Simulation summary

HSE06 run on AcILiN (R3m) finished: calculated min. direct gap = 3.11 eV, calculated band gap in the presence of spin-orbit coupling = 2.29 eV, calculated direct band gap with SOC = 2.98 eV
GW (G0W0 from r2SCAN) run on BiGaO5Sr (C2/c) finished: calculated min. direct gap = 2.94 eV, QP weight at the VBM = 0.72, QP renormalization factor Z_CBM = 0.78, calculated band gap in the presence of spin-orbit coupling = 2.84 eV, calculated direct band gap with SOC = 2.97 eV
HSE06 run on HfS4Te (P2/m) finished: calculated min. direct gap = 1.61 eV, calculated band gap in the presence of spin-orbit coupling = 1.47 eV, calculated direct band gap with SOC = 1.51 eV
r2SCAN run on Ag3S4V (Pmn21) finished: calculated min. direct gap = 1.09 eV
HSE06 run on CsRbZrF6 (P-31c) finished: calculated min. direct gap = 8.79 eV, calculated band gap in the presence of spin-orbit coupling = 8.78 eV
HSE06 run on O8ScSi2Ta (I-4m2) finished: calculated min. direct gap = 5.65 eV, calculated band gap in the presence of spin-orbit coupling = 5.34 eV, calculated direct band gap with SOC = 5.62 eV
r2SCAN+U run on BaF8In2Ti (P2/m) finished: calculated min. direct gap = 1.85 eV
HSE06 run on As4BeGe2Zn (I-4) finished: calculated min. direct gap = 1.60 eV, calculated band gap in the presence of spin-orbit coupling = 1.19 eV, calculated direct band gap with SOC = 1.48 eV
HSE06 run on Br6CaCsTl (P312) finished: calculated min. direct gap = 2.82 eV, calculated band gap in the presence of spin-orbit coupling = 2.69 eV, calculated direct band gap with SOC = 2.70 eV
HSE06 run on FeFrO8Se2 (R-3) finished: calculated min. direct gap = 4.04 eV, calculated band gap in the presence of spin-orbit coupling = 3.98 eV
r2SCAN+rVV10 run on Br8Na6Zn (Fm-3m) finished: calculated min. direct gap = 4.00 eV
HSE06 run on RbNp2F8 (C2/m) finished: calculated min. direct gap = 0.36 eV
HSE06 run on Cs4AgBr2Cl (P2/m) finished: calculated min. direct gap = 2.71 eV, calculated band gap in the presence of spin-orbit coupling = 2.60 eV
HSE06 run on triclinic tin(II) pyrophosphate finished: calculated min. direct gap = 4.22 eV, calculated band gap in the presence of spin-orbit coupling = 4.04 eV, calculated direct band gap with SOC = 4.20 eV
HSE06 run on CaCu2O3 (Cmmm) finished: calculated min. direct gap = 3.57 eV
HSE06 run on AgCu2SiF8 (P-1) finished: calculated min. direct gap = 0.69 eV
HSE06 run on GaLiO4Pd (Imma) finished: calculated min. direct gap = 3.41 eV, calculated band gap in the presence of spin-orbit coupling = 2.83 eV
GW (G0W0 from r2SCAN) run on ErLiSe2 (R-3m) (remark: 4f levels left out) finished: calculated min. direct gap = 4.43 eV, QP weight at the VBM = 0.79, QP renormalization factor Z_CBM = 0.80
r2SCAN+rVV10 run on PdTeO3 (C2/m) finished: calculated min. direct gap = 1.40 eV, calculated band gap in the presence of spin-orbit coupling = 1.24 eV
HSE06 run on Mg2MoO6W (P21/c) finished: calculated min. direct gap = 1.42 eV
HSE06 run on HfSe4Ti2 (C2/m) finished: calculated min. direct gap = 0.57 eV
HSE06 run on GeO12Pb2Se4 (P21/c) finished: calculated min. direct gap = 4.85 eV, calculated band gap in the presence of spin-orbit coupling = 4.42 eV, calculated direct band gap with SOC = 4.57 eV; vs observed: GeO12Pb2Se4 (monoclinic): band gap = 4.1 eV
HSE06 run on kesterite Ag2SnTe4Zn finished: calculated min. direct gap = 0.88 eV, calculated band gap in the presence of spin-orbit coupling = 0.65 eV, calculated direct band gap with SOC = 0.65 eV
HSE06 run on AsBiO5Pb (C2/m) finished: calculated min. direct gap = 3.79 eV, calculated band gap in the presence of spin-orbit coupling = 3.53 eV, calculated direct band gap with SOC = 3.56 eV
HSE06 run on RaFeRuO6 (P312) finished: calculated min. direct gap = 1.50 eV
HSE06 run on Br10N5P5 (P-1) finished: calculated min. direct gap = 4.63 eV, calculated band gap in the presence of spin-orbit coupling = 4.57 eV
HSE06 run on Cl6CsNpPu (C2/c) finished: calculated min. direct gap = 1.43 eV
HSE06 run on CaGa2O4 (P21/c) finished: calculated min. direct gap = 4.88 eV, calculated band gap in the presence of spin-orbit coupling = 4.88 eV
HSE06 run on Na2CaCoO4 (I-4) finished: calculated min. direct gap = 2.87 eV
HSE06 run on Br3Cl4CsW3 (P-31c) finished: calculated min. direct gap = 4.21 eV, calculated band gap in the presence of spin-orbit coupling = 4.06 eV
GW (G0W0 from r2SCAN) run on post-aragonite strontium carbonate (Pmmn) finished: calculated min. direct gap = 8.27 eV, QP weight at the VBM = 0.80, QP renormalization factor Z_CBM = 0.84, calculated band gap in the presence of spin-orbit coupling = 8.10 eV, calculated direct band gap with SOC = 8.27 eV
HSE06 run on Br6Fr2Ru (Fm-3m) finished: calculated min. direct gap = 1.40 eV